First-principles data

Calculations on CaPt2Ge2 (P4/nmm) with DFT (r2SCAN) yield a computed band gap of 0.0 eV. Calculations on NaMnCrF6 (P4_2nm) with r2SCAN+U yield a formation energy of -3.0 eV per atom.